GGA-PBEsol run on Pd2YLiP2 (P6_3/mmc, #194) finished: V/N = 15.5 Å^3/atom
an optimally tuned hybrid with spin-orbit coupling run on CuAlSn2P4 (I-42m) finished: calculated band gap = 1.08 eV
r²SCAN run on BeTaB (I4_1md, #109) finished: electrical resistivity due to phonon scattering at 300 K in the direction of highest conductivity, calculated with r²SCAN = 10.05 μΩ-cm
r²SCAN run on CaPt2Al2 (P4/nmm) finished: mean absorption cross section per unit volume of a small sphere in water at wavelengths from 700 to 1350 nm = 3.7 μm² per μm³, mean absorption cross section per unit volume of a small sphere in water at wavelengths from 400 to 700 nm = 28.2 μm² per μm³